Simulation summary

rVV10 run on AsSeCl (P3m1) finished: formation energy = -0.48 eV/atom
r²SCAN run on orthorhombic AgCNS (Pnnm), -1% biaxial strain in the (001) plane finished: energy relative to the unstrained cell = 0.408 meV/atom, mean in-plane stress, positive in tension = -0.309 GPa
MVS run on InAl2NP2 (Imm2) (remark: doubtful) finished: hole mass (harmonic mean over directions) = 0.553 m_e
HSE06 run on Cu2SnTe3 (Imm2), at 4.5 GPa (remark: doubtful) finished: calculated band gap = 0.31 eV
LDA run on Hf2ZrIr6Pt3 (C2/m), +0.75% biaxial strain in the (001) plane finished: density of states within about 0.4 eV of the Fermi level = 0.552 states/eV per atom
r2SCAN+D3(BJ)-ATM run on SrAuAs (Cmcm) finished: calculated band gap = 0.00 eV
HSE06 run on ZrAl3-type Pd3In (I4/mmm), +1% biaxial strain in the (100) plane finished: calculated band gap = 0.00 eV
r²SCAN run on Ti2TaAl3 (Cmmm) finished: formation energy = -0.41 eV/atom
PBEsol run on wurtzite boron phosphide, -3.6% uniaxial strain along [0001] finished: energy relative to the unstrained cell = 23.06 meV/atom, uniaxial stress, positive in tension = -18.29 GPa
r²SCAN run on Ta2ZrV2N5 (P3m1) finished: volume = 10.2 Å³/atom
vdW-DF2 run on Zr3PdZn2 (P4/mmm) finished: density of states within about 0.4 eV of the Fermi level = 0.870 states/eV per atom
r²SCAN run on YCo2Sn (Fm-3m) (remark: without LO-TO splitting) finished: highest zone-center phonon frequency = 216 cm-1
PBEsol run on FeCu4In (F-43m) (remark: not the ground state) finished: volume = 13.1 Å³/atom
MACE-MPA-0+D3(BJ) (machine-learned potential) run on Hf2N2Te (Immm) finished: formation energy = -1.55 eV/atom
r2SCAN+D3(BJ) run on Au3PO4 (P-3m1) (remark: doubtful: two programs disagree under rVV10) finished: lattice constant c = 5.167 Å
LDA run on BaAl2GaSi (I4mm) finished: density of states within about 0.4 eV of the Fermi level = 0.422 states/eV per atom
HSEsol run on CdIn2SnN4 (I-42m), on the lattice of CdIn2GeN4 finished: calculated band gap = 0.78 eV
rMS-RPBEl run on Ba3Ca (Fm-3m), on the lattice of Ba3Sr (remark: doubtful) finished: mean Fermi velocity = 1.967 10⁵ m/s
PBEsol run on K2BaTa2O7 (I4/mmm) (remark: without LO-TO splitting) finished: highest zone-center phonon frequency = 801 cm-1
r²SCAN run on InGa3Al2N6 (Cm) finished: volume = 11.7 Å³/atom
r²SCAN run on SnPbS4 (P21/c) finished: formation energy = -0.31 eV/atom
PET-OMAD-S (machine-learned potential) run on RbTaF3 (Pm-3m), -1.5% biaxial strain in the (001) plane finished: lowest optical phonon at the zone centre (negative if imaginary) = 76.11 cm⁻¹
optB88-vdW run on B2 CoGa, +4.5% shear strain between [001] and [110] finished: calculated band gap = 0.00 eV
r²SCAN run on TiFeO3 (R3c) finished: formation energy = -2.53 eV/atom; vs measured: TiFeO3 (R-3): formation enthalpy -1246.4 kJ/mol (298 K)